r2SCAN run on cation–anion codoped Pca2₁ ZrO2 (Sc on 3.12% of cation sites, Cl on 1.56% of anion sites), stress-free, one quasi-random Zr31ScO63Cl cell, single domain, axis 1 the long one and 3 along the polarization as counted from fluorite (remark: not checked against measurements) finished: piezoelectric strain constant d33 = -2.3 pm/V, piezoelectric strain constant d31 = -4.5 pm/V, piezoelectric strain constant d32 = -3.1 pm/V, piezoelectric strain constant d15 = -4.5 pm/V, piezoelectric strain constant d24 = 8.5 pm/V, thin-film piezoelectric coefficient d33,f along c, substrate-clamped = -4.42 pm/V
RPBE on rescaled r²SCAN geometries run on Al (aluminum) (Fm-3m, #225), unsupported (111) film with a thickness of 1.15 nm, made, 5 atomic layers, with 7.3 F atoms/nm² adsorbed in an ordered layer on the top face finished: Fermi-level DOS normalized per conductor atom = 0.448 states/(eV atom)
CCSD(T)//ωB97X-D3(BJ) run on gas-phase dissociative ionization e⁻ + ZnEt(NH2) → Zn(NH2) + C2H5⁺ + 2 e⁻ (remark: not checked against measurements) finished: thermochemical threshold at 0 K = 11.23 eV
r²SCAN+rVV10 on rescaled rev-vdW-DF2 geometries run on TiSi(210) slab with one F atom substituted at the Si site 3.4 Å below its Si/Ti-terminated surface, axes b < c < a (remark: the same calculation in rev-vdW-DF2 missed its lab check on pure metals) finished: F_Si defect formation energy with chemical potentials fixed by gas-phase HF minus ½ H2 for F and the elemental solid for Si = 1.19 eV, segregation energy ΔE_seg referenced to a like site 5.0 Å beneath the surface (negative values favour this site) = -0.19 eV
r²SCAN+rVV10 run on 3-hexyne adsorbed on amorphous Al2O3 with 7.2 OH per nm², coverage 0.45 per nm², intact (remark: one small patch, and a learned potential made the glass; the surface is metastable, as it has a lower form; a bond of the surface opens) finished: closest nonbonded contact between adsorbate C and surface H = 2.12 Å
CCSD(T)//ωB97X-D3(BJ) run on gaseous CoMe, name: methylcobalt (remark: not checked against measurements; a ground state's spin is unsure; spin-contaminated) finished: negative-ion vertical detachment energy = 0.77 eV
ωB97X-D3(BJ) run on gaseous SnCl3(O2CH), name: trichloro(formato)tin finished: minimum bond angle θ(Cl–Sn–O) = 89 °, maximum bond angle θ(Cl-Sn-O) = 154 °, θ(O–Sn–O) = 59 °
PBE0-D3(BJ) run on gaseous Sn(thd)2, thd: 2,2,6,6-tetramethyl-3,5-heptanedionato finished: shortest Sn-O distance, centre to ligand = 2.136 Å, longest center-to-ligand Sn-O distance = 2.261 Å, IAO charge on the central Sn = 0.98 e, QTAIM charge on the central Sn = 1.46 e